Crystal	Symmetry	Method	Remark	Formation energy [eV/atom]
ordered Hg₀.₂₅Mg₀.₇₅Se	No. 215	PET-OMat-S (machine-learned potential)	-	-0.98
PtV₂HfS₈	No. 12	SevenNet-0 (machine-learned potential)	-	-0.83
Zr₃NbCN₃	No. 25	MS1	-	-1.42
Rb4SnPbAs4	I222	r²SCAN+rVV10	-	-0.47
AuTa	No. 129	DFT-PBEsol	-	-0.12
V₂Nb₃Ge	No. 65	PET-MAD-S 1.6 (machine-learned potential)	-	-0.17
AlAu₂Mg	No. 123	r²SCAN+SOC	-	-0.49
ordered BaTe₀.₂Se₀.₈	No. 71	MACE-MPA-0 (machine-learned potential)	-	-1.99
ordered Sr₀.₅Ca₀.₅Br	No. 166	vdW-DF3-opt2	-	-1.62
stannite CdCu₂GeSe₄	No. 121	LAK	doubtful: it includes the strain energy of another functional's geometry	-0.45
LaSbO4	I41/a	rev-vdW-DF2	-	-2.52
BiMgO₃	No. 146	DFT-r2SCAN	-	-1.78